DFT results

At the DFT (LDA) level, the neutral antimony self-interstitial in ordered InAs0.5Sb0.5 [P3m1] (36-atom cell, from the pure elements) (remark: doubtful: it includes the strain energy of another functional's geometry) shows a defect formation enthalpy ΔHf of 2.2 eV. According to DFT-PBEsol, Mn3Ir [P63/mmc] has a mean atomic volume of 11 Å³ per atom. According to r2SCAN+D3(BJ), the ordered Sc0.5In0.5N (11-20) surface [R-3m] (14.8 Å film) has an electron affinity χ of 3.5 eV. At the DFT-PBEsol level, a neutral vacant silicon site in Ge5Si [Cm] (under +1% of biaxial strain in the (001) plane, 30-atom cell, Si-rich) (remark: doubtful) shows a defect formation enthalpy ΔHf of 2.4 eV. According to DFT-PBE, the PtNiGe (100) surface [Pmmn] (4.2 Å film) (remark: doubtful) has a DOS within ~0.2 eV of EF of 0.638 states/eV per atom. At the PW91 level, MnP-type platinum silicide shows a DOS within ~0.4 eV of EF of 0.251 states/eV per atom. At the PET-MAD-S 1.6 (machine-learned potential) level, the Hf2ZrC3 (001) surface [Immm] (19.8 Å film) shows a surface energy of 3.8 J m-2. According to PBE+D3, wurtzite AlN [P63mc] has a theoretical E_gap of 4.1 eV. In experiments on it, the band gap is 6.0 eV (wurtzite, 300 K). At the DFT (LDA) level, a free-standing 2D crystal of magnesium alanate [P-3m1] (1 layer) shows a cleaving energy of 0.4 J m-2. At the DFT-PBEsol level, the monoclinic InGaO3 (100) surface (12.7 Å film) shows an IP of 6.7 eV. At the RPBE level, a free-standing 2D crystal of Bi2GaSbS6 (remark: doubtful) shows an IP of 5.8 eV. At the DFT (LDA) level, the platinum digermanide (001) surface [Pnnm] (4.4 Å film) (remark: doubtful: it includes the strain energy of another functional's geometry) shows a surface energy of 1.4 J m-2. According to PBE+rVV10L, the (110) surface of zinc-blende GaSb [F-43m] (8.8 Å film) has an electron affinity χ of 4.1 eV. Experimentally, it has an electron affinity of 4.06 eV (single crystal, (110) face, photoelectric threshold minus gap). At the MACE-MPA-0 (machine-learned potential) level, InCu3O2 [R-3m] shows a mean atomic volume of 16 Å³ per atom. According to PET-OMAD-S (machine-learned potential), TiNbSi4 [F222] has a mean atomic volume of 14 Å³ per atom. At the DFT-PBEsol level, carbon incorporated on the nitrogen sublattice (next to 2 Ge and 2 Si) in ordered Ge1.5Si1.5N4 [R-3m] (12.5% C) shows a unit cell dimension a of 5.677 Å, a cell length c of 13.91 Å, an average bond length at the dopant site (4 nearest neighbors) of 1.934 Å and a relative change in volume per atom of 2.006 %. According to EAM (force field), the Ni3Al4 (001) surface [C2/m] (13.7 Å film) has a surface energy of 1.6 J m-2. At the DFT-PBE level, Zn7InS8 [P3m1] (far pair) (remark: doubtful: it includes the strain energy of another functional's geometry) shows a binding energy Eb of the defect pair (negative for attraction) of -0.610 eV. At the DFT-PBEsol level, ZrHf5C5N [Cm] shows an E_f of -1.3 eV per atom. According to DFT-PBE, the NaAlGe (100) surface [P4/nmm] (4.2 Å film) has an IP of 3.1 eV. According to MACE-MPA-0 (machine-learned potential), Ti4AlSi3 [I4/mmm] has an elastic tensor component C44 of 95.03 GPa and a Poisson's ratio from the Hill-averaged bulk and shear moduli of 0.334. At the PET-OMat-S (machine-learned potential) level, the Al2Cu (11-20) surface [P-3m1] (7.1 Å film) shows a surface energy of 1.1 J m-2. According to DFT-r2SCAN, gallium incorporated on the manganese sublattice in manganese sulfide [I-4m2] (1 in 16) has a unit cell dimension a of 3.930 Å, a cell length c of 5.506 Å, an average bond length at the dopant site (4 nearest neighbors) of 2.383 Å and a relative change in volume per atom of -0.156 %. At the PET-OMAD-S+D3(BJ) (machine-learned potential) level, a free-standing 2D crystal of ZnSnBr6 [R3] (3 layers) shows a cleaving energy of 0.3 J m-2.